{"compound": "clean (0001) surface of cobalt", "system": "C atom (in C2H5N; bonded to 2 H and N, and to 2 Co of the surface) of the adsorbed product of the step NMe2* → MeN=CH2* + H* (earlier: NMe2 is adsorbed alone), surface coverage 1.19 nm⁻²", "method": "r²SCAN+rVV10", "remark": "the product may have lower forms", "shortest bond length C-H [Å]": 1.09, "longest bond length C-H [Å]": 1.15, "bond length C-N [Å]": 1.39, "shortest bond length C-Co (to the surface) [Å]": 2.06, "longest bond length C-Co (to the surface) [Å]": 2.12, "height above the adsorbate-free surface's top heavy atom [Å]": 1.8}
{"compound": "amorphous Al2O3 with 7.2 OH groups/nm²", "system": "C atom (in C16H41N4Ta; bonded to 2 H, N and C; one of 6 alike) of reacted Ta(NtBu)(NEt2)3 (turned into C16H41N4Ta (with H2 from the slab, on O)), surface coverage 0.45 nm⁻²", "method": "r²SCAN+rVV10", "remark": "one small patch, and a learned potential made the glass; the surface is metastable, as it has a lower form; other products may be lower", "shortest bond length C-H [Å]": 1.09, "longest bond length C-H [Å]": 1.10, "bond length C-N [Å]": 1.49, "bond length C-C [Å]": 1.52, "height above the adsorbate-free surface's top heavy atom [Å]": 0.9}
{"compound": "β-Si3N4 (0001) surface without adsorbates", "system": "C atom (in C8H12Pt; bonded to 2 H and C, and to Si of the surface) of reacted Pt(MeCp)Me3 (split into C9H15Pt (on N and Si) and H (on N)), surface coverage 0.67 nm⁻²", "method": "r²SCAN+rVV10", "remark": "the surface is metastable, as it has a lower form; other products may be lower", "shortest bond length C-H [Å]": 1.09, "longest bond length C-H [Å]": 1.10, "bond length C-C [Å]": 1.48, "bond length C-Si (to the surface) [Å]": 1.90, "height above the adsorbate-free surface's top heavy atom [Å]": 1.6}
{"compound": "hydroxylated monoclinic HfO2(-111), with 2.3 terminal OH and 2.3 bridging OH per nm²", "system": "C atom (in C16H41HfN4; bonded to 3 H and C; one of 8 alike) of reacted Hf(NEt2)4 (turned into C16H41HfN4 (with H from the slab, on O)), coverage 0.57 per nm²", "method": "r²SCAN+rVV10", "remark": "other products may be lower", "shortest bond length C-H [Å]": 1.09, "longest bond length C-H [Å]": 1.10, "bond length C-C [Å]": 1.53, "height above the adsorbate-free surface's top heavy atom [Å]": 1.6}
{"compound": "(101) surface of α-cristobalite SiO2 with a single-silanol density of 4.9 nm⁻²", "system": "C atom (in C8H24GeO2SbSi2; bonded to 3 H and O; one of 2 alike) of the adsorbed product of the step O-Ge(OMe)3* + Sb(SiMe3)3 → O-Ge(OMe)2(Sb(SiMe3)2)* + SiMe3(OMe) (earlier: Ge(OMe)4 binds at O-H and loses OMe as MeOH), surface coverage 0.61 nm⁻²", "method": "r²SCAN+rVV10", "remark": "the product may have lower forms", "shortest bond length C-H [Å]": 1.09, "longest bond length C-H [Å]": 1.10, "bond length C-O [Å]": 1.43, "height above the adsorbate-free surface's top heavy atom [Å]": 1.3}
{"compound": "bare (010) surface of NiSi (space group Pnma, b < a and b < c)", "system": "C atom (bonded to 3 H and Al; one of 2 alike) of intact adsorbed AlHMe2, surface coverage 0.89 nm⁻²", "method": "r²SCAN+rVV10", "remark": "the thin slab distorts; the surface is metastable, as it has a lower form; partly dissociated, with a bond stretched by over 18%; at best metastable, as a reacted form is lower", "shortest bond length C-H [Å]": 1.09, "longest bond length C-H [Å]": 1.10, "bond length C-Al [Å]": 1.96, "height above the adsorbate-free surface's top heavy atom [Å]": 3.3}
{"compound": "hydroxylated monoclinic ZrO2(001), with 7.5 bridging OH per nm²", "system": "C atom (in C3H9Si; bonded to 3 H and Si; one of 3 alike) of reacted SiMe3Cl (split into C3H9Si (on O) and Cl (on Zr)), coverage 0.93 per nm²", "method": "r²SCAN+rVV10", "remark": "other products may be lower", "shortest bond length C-H [Å]": 1.09, "longest bond length C-H [Å]": 1.10, "bond length C-Si [Å]": 1.87, "height above the adsorbate-free surface's top heavy atom [Å]": 1.7}
{"compound": "bare Ir(111)", "system": "C atom (bonded to 2 H, N and C; one of 4 alike) of intact adsorbed Hf(NEtMe)4, coverage 0.63 per nm²", "method": "r²SCAN+rVV10", "shortest bond length C-H [Å]": 1.09, "longest bond length C-H [Å]": 1.10, "bond length C-N [Å]": 1.46, "bond length C-C [Å]": 1.53, "height above the adsorbate-free surface's top heavy atom [Å]": 5.2}